Computed values

Formula	Space group	Case	Method	Remark	Result
isolated neutral Mn–Rb atom pair	-	lowest-lying state found, measured from the free-atom dissociation limit	scalar-relativistic LDA	not checked against measurements	interaction energy (3.25 Å apart) -0.340 eV; interaction energy (3.5 Å apart) -0.296 eV
gas-phase ion-pair formation e⁻ + Ir(acac)(CO)2 → Ir(CO)2⁺ + acac⁻ + e⁻	-	acac: acetylacetonato	r2SCAN-D4//ωB97X-D3(BJ)	not checked against measurements; a ground state's spin is unsure	thermochemical threshold energy at 0 K 10.50 eV
ZnTe	F-43m	interstitial Cu	DD-RSH-CAM	the guest may have taken a host atom's site	distance from the Cu atom to its nearest neighbour, Zn (charge -1) 2.55 Å
low-density a-InGaZnO4 (ρ = 5.53 g/cm³)	-	O atom (bonded to 2 In and 1 Ga; 3.90 Å from the defect) at interstitial H (charge -1; as H on metal; nearest metals Zn at 1.7 Å, In at 1.9 Å, Zn at 3.0 Å, Ga at 3.3 Å and Ga at 3.5 Å)	LAK on r2SCAN geometries	such values missed their lab check; a learned potential made the glass; usually not the lowest form at this charge	quadrupole coupling C_Q of ¹⁷O 4.63 MHz
the reaction CHCCHCHCCHC* → CCHCHCCHC* + CH* on Ru(10-11)	-	-	harmonic transition-state theory on r2SCAN+rVV10//rev-vdW-DF2	the same calculation in rev-vdW-DF2 missed its lab check on barriers; no saddle, as the path falls straight to the products	log10 of the forward rate constant in s⁻¹ (200 °C) 10.9; log10 of the forward rate constant in s⁻¹ (300 °C) 11.2; log10 of the forward rate constant in s⁻¹ (400 °C) 11.4; log10 of the backward rate constant in s⁻¹ (300 °C, per site at unit coverages) -1.5
Ta	Im-3m, cubic	C–vacancy complex, C in 6-fold Ta coordination	r2SCAN	-	vibrational energy ħω of C in the fixed host (lowest of three modes) 70 meV; vibrational energy ħω of C in the fixed host (middle of three modes) 71 meV; vibrational energy ħω of C in the fixed host (highest of three modes) 94 meV
α-Al2O3	R-3c	Cd on Al's site, in its lowest form at each charge	HSE06	not checked against measurements	lowest principal value of the elastic dipole (positive if it expands the crystal) (charge -1, Fermi level at the valence band top) 10.6 eV; middle principal value of the elastic dipole (positive if it expands the crystal) (charge -1, Fermi level at the valence band top) 25.0 eV; highest principal value of the elastic dipole (positive if it expands the crystal) (charge -1, Fermi level at the valence band top) 25.0 eV
the gas-phase reaction Hf(NHMe)4 → HfH(NHMe)3 + HN=CH2	-	-	transition-state theory on PBE0-D3(BJ)	not checked against measurements; the saddle lies below the separated products	log10 of the high-pressure rate constant in s⁻¹ (200 °C) -7.6; log10 of the high-pressure rate constant in s⁻¹ (300 °C) -4.1; log10 of the high-pressure rate constant in s⁻¹ (400 °C) -1.6
fragmentation of gas-phase Zn(NH2)2⁺ to NH2⁺ and neutral Zn(NH2)	-	-	ωB97M-V//ωB97X-D3(BJ)	not checked against measurements	dissociation energy at 0 K 5.95 eV
reaction SiCH2CHCH2* → CH2CHCH2* + Si* on Si-terminated PtSi(011) (axes b < a < c)	-	-	RPBE//rev-vdW-DF2	not checked against measurements	reaction energy (each species adsorbed separately) 0.25 eV
bilayer of α-In2Se3 (fourfold side down) in AbBcA CbBaC stacking	-	stacking listed bottom to top, anions in uppercase	rev-vdW-DF2	not checked against measurements; rough, as the gap is nearly or fully closed; a layer's own planes slip at some shifts, so it may keep its form only by symmetry; sensitive to the choice of valence shells	energy relative to AbBcA BaAcB stacking -1.46 meV per unit cell; interlayer spacing between the facing atomic planes 2.967 Å
interstitial K in amorphous InGaZnO4	-	charge +1 e, most stable site in each amorphous cell, cell-averaged	r2SCAN	this method missed its lab check; a learned potential made the glass	distance from K to its nearest atom 2.52 Å
amorphous HfO2 with 6.7 OH per 100 Å² of surface	-	bis(ethylcyclopentadienyl)ruthenium adsorbed on a full inhibitor layer of trimethoxy(propyl)silane (bound by Si(nPr)(OMe)3 + H* → SiC5H13O2* + CH4O; 2.5 per nm²), less one molecule per cell,, supercell area of 1.19 nm²	transition-state theory on ωB97M-V//r2SCAN+rVV10	not checked against measurements; one patch of a glass that a learned potential made; with estimated vibrations	Arrhenius activation energy of molecular desorption (250 °C) 1.04 eV; log10 of the rate constant of molecular desorption in s⁻¹ (150 °C) 5.8; log10 of the rate constant of molecular desorption in s⁻¹ (250 °C) 8.2; log10 of the rate constant of molecular desorption in s⁻¹ (350 °C) 9.8
monoclinic Ga2O3	-	point defect Ni_Ga, charge -1, spin 1, on the Ga site with 6 O at a mean 2.00 Å, about Cs symmetry, nucleus: Ni with 6 O at 2.01 to 2.14 Å, part of the defect and with the most spin	r2SCAN on HSE06 geometries	transition-metal guests' couplings missed their lab check; much of the isotropic part may be the PAW potential's error; the orbital term is left out, and may be large	isotropic ⁶¹Ni hyperfine coupling a 63.9 MHz
TaAs	I4_1md, tetragonal	freestanding (100) thin film (t = 1.72 nm), [001] transport, 10 ML slab, 300 K	PBEsol + non-self-consistent spin-orbit coupling on rescaled r2SCAN geometries	not checked against measurements	ballistic conductance per width 1.76 G₀/nm; ballistic conductance per cross-sectional area 0.0796 ×10¹⁵ S/m²; ratio to the bulk's ballistic conductance per area 4.08; ratio to the bulk's conductivity (at the same constant relaxation time) 2.08
amorphous mixed oxide of indium, gallium and zinc in the atomic proportions 1:1:4	-	Zn atom (bonded to 4 O; 3.97 Å from the defect) at interstitial H (charge -1; as a hydroxyl; nearest metals In at 2.5 Å, Zn at 2.7 Å, Zn at 2.7 Å, Zn at 2.7 Å and Zn at 2.7 Å)	r2SCAN	not checked against measurements; a learned potential made the glass; metals trap two of the electrons, and in HSE06 such forms are almost never as stable as charge +1; includes a lasting rearrangement of the glass; without the cell's charged background, about 0.2 eV higher per unit of positive charge; with the core hole its sign may differ	initial-state Zn 1s binding-energy shift (relative to its element's mean in the defect-free film) -0.09 eV; initial-state Zn 1s binding-energy shift (relative to the same atom without the defect) 0.30 eV
surface reaction AlH(CH3)2(ads) + TiI4(ads) → AlH(CH3)2I(ads) + TiI3(ads) on Al-terminated Al3Ti(110)	-	-	harmonic transition-state theory on r2SCAN+rVV10//rev-vdW-DF2	the same calculation in rev-vdW-DF2 missed its lab check on barriers; may include the slab's own magnetism	log10 of the forward rate constant in s⁻¹ (200 °C, per site at unit coverages) 11.3; log10 of the forward rate constant in s⁻¹ (300 °C, per site at unit coverages) 11.6; log10 of the forward rate constant in s⁻¹ (400 °C, per site at unit coverages) 11.8
hexagonal BN	-	point defect P_N	DD-RSH-CAM	-	zero phonon line (electron capture at charge +1) 5.61 eV; relaxation energy (electron capture at charge +1) 0.50 eV; mean phonon energy (electron capture at charge +1) 113 meV; classical barrier to nonradiative capture (electron capture at charge +1) 13.06 eV; emission peak if radiative (electron capture at charge +1) 5.11 eV; emission width at 300 K (electron capture at charge +1) 0.57 eV
electron-impact ion-pair formation from gas-phase SnH3(SH) yielding SnH3⁺ and SH⁻	-	-	r2SCAN-D4//ωB97X-D3(BJ)	not checked against measurements	thermochemical threshold energy at 0 K 8.54 eV
OH- and H-passivated Si(100)-2×1 with one of each per dimer, lined up on opposite sides of the dimer row	-	reaction O-H* + SiH3(NiPr2) → O-SiH3* + HNiPr2 (first ligand exchange), simulation cell of area 1.18 nm²	HSE06-D3(BJ)//r2SCAN+rVV10	r2SCAN+rVV10 missed its lab check on barriers	activation barrier (from the adsorbed state) 0.38 eV; transition-state energy (relative to the separated reactants) -0.34 eV; reverse barrier (from the adsorbed products) 0.83 eV; overall barrier (largest rise from any state to a later one, desorption included) 0.39 eV
the gas-phase abstraction MoBr4 + CH3 → MoBr3 + CH3Br	-	-	PBE0-D3(BJ)//ωB97X-D3(BJ)	the same calculation in ωB97M-V missed its lab check on activation energies	activation enthalpy at 298 K (from separated reactants, quartet path) 11.3 kJ/mol
Mo(110) with half a monolayer of O adsorbed at three-fold hollows in a (2×1) pattern	-	N atom (in C6H16NSi; bonded to 2 C and Si) of reacted SiH3(NiPr2) (split into C6H16NSi (on O) and H (on Mo)), surface coverage 0.89 nm⁻²	r2SCAN on r2SCAN+rVV10 geometries	other products may be lower	Bader charge of N (ground state) -1.56 e
CuAl2	I4/mcm, tetragonal	Sn solute, chemical potentials bounded by the elemental phases or spontaneous vacancy formation, competing compounds not considered	RPBE on r2SCAN geometries	the same calculation in r2SCAN missed its lab check; this route is in doubt	equilibrium activation energy of diffusion by Al vacancies, from its most stable site (Cu-rich) 1.53 eV; equilibrium activation energy of diffusion by Al vacancies, from its most stable site (Al-rich) 1.76 eV
isolated neutral Ga–Y atom pair	-	head-on impact, CM-frame energies, lowest electronic state obtained	scalar-relativistic Hartree-Fock	not checked against measurements	distance of closest approach (at 1 eV) 2.226 Å; distance of closest approach (at 3 eV) 2.034 Å; distance of closest approach (at 10 eV) 1.719 Å; distance of closest approach (at 30 eV) 1.405 Å; distance of closest approach (at 100 eV) 1.089 Å; distance of closest approach (at 300 eV) 0.830 Å
dissociative electron ionisation of an isolated AlCl3(C2H4) molecule into AlCl2(C2H4)⁺, atomic chlorine and 2 outgoing electrons	-	-	B2GP-PLYP-D3(BJ)//ωB97X-D3(BJ)	not checked against measurements	thermochemical threshold energy at 0 K 11.54 eV
fluorinated monoclinic ZrO2(-111), with 18.0 F per nm²	-	reaction Zr* + F* + CH4(g) → Zr(CH3)* + HF(g) at a top Zr atom (originally bonded to already come out onto the surface, 6.4 Å from its site, and has 6 F), in a rebuilt form of the surface, 1.33 nm² cell	ωB97M-V//r2SCAN+rVV10	not checked against measurements; includes a rearrangement of the surface; the surface has many rebuilt forms, and lower ones may exist; the surface is metastable, as it has a lower form	reaction energy of the ligand's uptake 2.34 eV
gas-phase reaction e + MgClBr → MgCl + Br⁺ + 2e	-	-	PBE0-D3(BJ)//ωB97X-D3(BJ)	not checked against measurements	thermochemical threshold energy at 0 K 15.76 eV
third transition state in the aqueous cleavage of the Ge-N bond of Ge(OH)3-NH2 (a cluster model of the oxidised surface of a nitride of Ge) by OH⁻	-	3 further explicit waters, etchant at 1 mol/L, associative path; at this point: H transfer	ωB97M-V/SMD//B3LYP-D4	-	Ge-N Wiberg bond order (bond to the leaving group) 0.40; intrinsic atomic orbital charge on the central Ge 1.67 e; intrinsic atomic orbital charge on the leaving N -0.75 e
aqueous reaction Si(OH)-NH + H2O (Si–N cleavage, assisted by H3PO4) at a corner of the Si3N4 model cage Si4(NH)6 with H termination of the other corners	-	3 added explicit waters, c(etchant) = 1 mol/L, along the associative path	ωB97M-V/SMD//B3LYP-D4	this method missed its lab check; the vibrations don't confirm a saddle	electronic energy of the fifth transition state relative to the separated reactants (Si-O breaks) -79.1 kJ/mol
Fd-3m germanium host with boron impurities at 3.12% occupancy of the Ge site (1.4×10²¹ cm⁻³)	-	periodically doped with neutral impurities, r2SCAN cell parameters from before doping, excluding SOC, CB edge read at the L point	LAK on r2SCAN geometries	the same calculation in HSE06 missed its lab check	rise of the absorption edge (undoped host with as many holes in rigid bands) 0.877 eV; optical effective mass (undoped host with as many holes in rigid bands) 0.327 m_e; unscreened plasma energy (undoped host with as many holes in rigid bands) 2.40 eV
isolated neutral Cu–Rh atom pair	-	lowest-lying state found, measured from the free-atom dissociation limit	scalar-relativistic MP2	not checked against measurements; less sure, as one determinant describes the pair poorly	interaction energy (0.5 Å apart) 2023.5 eV
gaseous Ru(Me-amd)(CO)⁺	-	triplet, cation of: carbonyl(N,N'-dimethylacetamidinato)ruthenium	ωB97M-V//ωB97X-D3(BJ)	-	electronic energy of the singlet relative to the triplet 0.15 eV